DFT results

Formula; Space group; Case; Theory; Remark; Result
h-boron nitride; P6_3/mmc, no. 194; defect pair of substitutional beryllium on the boron site and a hydrogen interstitial, at the measured lattice, charge 0, atom: N with 1 H at 1.03 Å, 2 B at 1.48 Å and 1 Be at 1.65 Å, 1.0 Å from the defect; r²SCAN; -; "N Bader charge q (ground state) -2.02 e; Bader charge difference Δq of N (defective minus pristine crystal) 0.20 e"
pristine GaN (10-10) facet; -; "surface N atom (bonded to 3 Ga, and to Al of the adsorbate; 0.1 Å above the adsorbate-free surface's top heavy atom) beside intact adsorbed AlMe3, θ = 1.01 nm⁻²"; r2SCAN on r2SCAN+rVV10 geometries; "partly dissociated, with a bond stretched by over 18%; at best metastable, as a reacted form is lower"; "ground-state QTAIM charge of N -1.78 e; final-state Bader charge of N, including the core-hole charge -1.45 e"
hydroxylated α-cristobalite SiO2(101) (single silanols, 4.9 OH/nm²); -; "N atom (in C2H7NOSb; bonded to 2 C and Sb; accepting an H bond from O) of the adsorbed product of the step O-Sb(NMe2)2* + H2O → O-Sb(NMe2)(OH)* + HNMe2 (earlier: Sb(NMe2)3 binds at O-H and loses NMe2 as HNMe2), θ = 0.61 nm⁻²"; r2SCAN on r2SCAN+rVV10 geometries; the product may have lower forms; ground-state QTAIM charge of N -1.28 e
pristine AlN (10-10) facet; -; "surface N atom (bonded to 3 Al, and to C of the adsorbate; 0.2 Å above the adsorbate-free surface's top heavy atom) beside intact adsorbed hexafluoroacetylacetone (enol), θ = 1.08 nm⁻²"; r2SCAN on r2SCAN+rVV10 geometries; at best metastable, as a reacted form is lower; "ground-state QTAIM charge of N -1.85 e; final-state Bader charge of N, including the core-hole charge -1.48 e"
clean W(110) surface; -; N atom (bonded to 2 C and Si, and to W of the surface) of intact adsorbed SiMe3(NEt2), θ = 0.88 nm⁻²; r2SCAN on r2SCAN+rVV10 geometries; -; "ground-state QTAIM charge of N -1.44 e; final-state Bader charge of N, including the core-hole charge -1.30 e; core-hole-induced increase in the adsorbate's Bader electron count (overestimates CT) 0.43"
rhombohedral lanthanum aluminate; -; defect pair of substitutional nitrogen on the oxygen site and the oxygen vacancy, charge +3, atom: N with 1 O at 1.64 Å, 2 Al at 1.87 to 2.21 Å and 4 La at 2.61 to 3.00 Å, part of the defect; r²SCAN; -; N Bader charge q (ground state) -1.24 e
hydroxylated (-111) surface of monoclinic ZrO2 with 4.5 bridging OH groups per nm²; -; "N atom (bonded to 2 H and C, and to Zr of the surface; donating an H bond to O) of intact adsorbed (3-aminopropyl)triethoxysilane, θ = 0.75 nm⁻²"; r2SCAN on r2SCAN+rVV10 geometries; a bond of the surface opens; "ground-state QTAIM charge of N -1.27 e; final-state Bader charge of N, including the core-hole charge -1.28 e; core-hole-induced increase in the adsorbate's Bader electron count (overestimates CT) 0.19"
adsorbate-free cubic-phase TaN(100) with structural distortion; -; "N atom (bonded to 2 C and Si, and to Ta of the surface; one of 2 alike) of intact adsorbed SiH2(NEt2)2, θ = 0.65 nm⁻²"; r2SCAN on r2SCAN+rVV10 geometries; "the thin slab distorts; the surface is metastable, as it has a lower form; the hole is probably overscreened in this small cell"; "final-state Bader charge of N, including the core-hole charge -1.30 e; core-hole-induced increase in the adsorbate's Bader electron count (overestimates CT) 0.48"
clean Mo(110) surface; -; "N atom (bonded to 2 C and Zr, and to Mo of the surface; one of 3 alike) of intact adsorbed Zr(NEtMe)4, θ = 0.65 nm⁻²"; r2SCAN on r2SCAN+rVV10 geometries; -; "ground-state QTAIM charge of N -1.26 e; final-state Bader charge of N, including the core-hole charge -1.21 e; core-hole-induced increase in the adsorbate's Bader electron count (overestimates CT) 0.62; spread of the N 1s initial-state shifts across like atoms (highest minus lowest) 0.15 eV"
hydroxylated anatase TiO2(001) slab with 4.7 terminally bound OH per nm² of surface; -; "N atom (in C4H13N2OTi; bonded to 2 C and Ti; one of 2 alike) of the adsorbed product of the step O-Ti(NMe2)3* + OH → O-Ti(NMe2)2(OH)* + NMe2 (earlier: Ti(NMe2)4 binds at O-H and loses NMe2 as HNMe2), θ = 0.78 nm⁻²"; r2SCAN on r2SCAN+rVV10 geometries; "the real surface's full reconstruction is left out; the product may have lower forms"; "ground-state QTAIM charge of N -1.25 e; final-state Bader charge of N, including the core-hole charge -1.18 e; core-hole-induced increase in the adsorbate's Bader electron count (overestimates CT) 0.15; spread of the N 1s initial-state shifts across like atoms (highest minus lowest) 0.10 eV"
pristine p(2×2)-reconstructed Ge(100) with buckled dimers; -; "N atom (bonded to 2 C and Si, and to Ge of the surface; one of 2 alike) of intact adsorbed SiH(NMe2)3, θ = 0.78 nm⁻²"; r2SCAN on r2SCAN+rVV10 geometries; -; "ground-state QTAIM charge of N -1.49 e; final-state Bader charge of N, including the core-hole charge -1.33 e; core-hole-induced increase in the adsorbate's Bader electron count (overestimates CT) 0.29; spread of the N 1s initial-state shifts across like atoms (highest minus lowest) 0.08 eV"
clean Pd(111) surface; -; N atom (bonded to 2 C, and to Pd of the surface) of intact adsorbed pyridine, θ = 0.95 nm⁻²; r2SCAN on r2SCAN+rVV10 geometries; -; "ground-state QTAIM charge of N -1.17 e; final-state Bader charge of N, including the core-hole charge -1.18 e; core-hole-induced increase in the adsorbate's Bader electron count (overestimates CT) 0.82"
TiN(001)/amorphous Al2O3/TiN(001) with an excess of 5.2 O atoms nm⁻²; -; "N atom (bonded to 6 Ti at 2.11 to 2.27 Å; bonded to the added Ti; in the electrode's outer plane) at Ti on Al's site (2.2 Å into the amorphous Al2O3 from the electrode's outer plane) in a stack"; r²SCAN; "one small model of the interface; the stack has a lower, rebuilt form"; ground-state QTAIM charge of N -1.73 e
additional N atom in a-Ti35Si22N43; -; in one cell, at the highest saddle of the easiest endless path, with nearby atoms Si 1.81, Ti 1.93, Ti 1.95, Si 1.98 Å away; r²SCAN; a learned potential made the glass; "q_Bader(N) -1.99 e; approximate partial molar volume of nitrogen (per atom) 6.4 Å³; ΔM on N incorporation 1.26 μB; maximum host-atom displacement (N atom) 1.12 angstrom"
beta-Si3N4; P63/m; Al on Si's site next to Ti on Si's site, charge -1; r²SCAN; -; "Q_N (Bader, single atom at r = 3.0 Å from the defect centre) -2.31 e; Q_N (Bader, single atom at r = 3.1 Å from the defect centre) -2.09 e; Q_Si (Bader, single atom at r = 3.6 Å from the defect centre) 3.09 e; average Bader charge of 2 Si atoms 3.9 Å from the defect center 3.08 e; Q_Si (Bader, single atom at r = 4.2 Å from the defect centre) 3.08 e; Q_N (Bader, single atom at r = 4.4 Å from the defect centre) -2.32 e"
junction of amorphous HfO2 and amorphous SiO2 between TiN(001) slabs with its oxygen content raised by 1.7 atoms per square nanometer; -; "N atom (bonded to 6 Ti at 2.07 to 2.12 Å; 3.0 Å from the defect's centre; 2.1 Å into the electrode from the electrode's outer plane against the amorphous HfO2) at an N vacancy (4.2 Å into the electrode from the electrode's outer plane against the amorphous HfO2) in a stack"; r²SCAN; "one small model of the interface; the stack has a lower, rebuilt form"; ground-state QTAIM charge of N -1.88 e
clean Al(111) surface; -; "N atom (bonded to 2 C and Ti, and to Al of the surface; one of 2 alike) of intact adsorbed Ti(NMe2)4, θ = 0.91 nm⁻²"; r2SCAN on r2SCAN+rVV10 geometries; partly dissociated, with a bond stretched by over 18%; "ground-state QTAIM charge of N -1.45 e; final-state Bader charge of N, including the core-hole charge -1.30 e; core-hole-induced increase in the adsorbate's Bader electron count (overestimates CT) 0.56"
TiN(111) with a full NH adlayer extending the nitrogen sublattice; -; N atom (bonded to N and 3 Ti of the surface) of adsorbed atomic N, θ = 1.08 nm⁻²; r2SCAN on r2SCAN+rVV10 geometries; "an idealized termination; a bond of the surface opens"; "ground-state QTAIM charge of N -0.97 e; final-state Bader charge of N, including the core-hole charge -0.98 e; core-hole-induced increase in the adsorbate's Bader electron count (overestimates CT) 1.01"
hydroxylated (001) surface of monoclinic HfO2 with 7.6 bridging OH groups per nm²; -; "N atom (in C8H26N4Zr; bonded to H, 2 C and Zr; donating an H bond to O; one of 2 alike) of reacted Zr(NMe2)4 (turned into C8H26N4Zr (with H2 from the slab, on O)), θ = 0.95 nm⁻²"; r2SCAN on r2SCAN+rVV10 geometries; other products may be lower; "ground-state QTAIM charge of N -1.23 e; final-state Bader charge of N, including the core-hole charge -1.23 e; core-hole-induced increase in the adsorbate's Bader electron count (overestimates CT) 0.14; spread of the N 1s initial-state shifts across like atoms (highest minus lowest) 0.27 eV"
bare NiSi(010), in the setting Pnma, whose b is the shortest axis; -; N atom (bonded to C and Ta) of intact adsorbed Ta(NtBu)(NEt2)3, coverage 0.44 per nm²; r2SCAN on r2SCAN+rVV10 geometries; "the thin slab distorts; the surface is metastable, as it has a lower form"; ground-state QTAIM charge of N -1.23 e
TaN(001)/amorphous Al2O3/TaN(001) with an excess of 4.8 O atoms nm⁻²; -; "N atom (bonded to 6 Ta at 2.19 to 2.29 Å; 3.1 Å from the defect's centre; 2.3 Å into the electrode from the electrode's outer plane) at an N vacancy (in the electrode's outer plane) in a stack"; r²SCAN; "one small model of the interface; the stack has a lower, rebuilt form"; ground-state QTAIM charge of N -1.84 e
MgO (magnesium oxide); -; defect pair of substitutional aluminum on the magnesium site and substitutional nitrogen on the oxygen site, charge 0, atom: N with 1 Al at 1.90 Å and 5 Mg at 2.07 to 2.14 Å, part of the defect; r²SCAN; -; N Bader charge q (ground state) -2.33 e